Compound; Space group; System; Method; γ_surf [J m-2]
monoclinic La3Ga2Ge4 (010); #12; slab thickness = 8.5 Å; r2SCAN; 0.78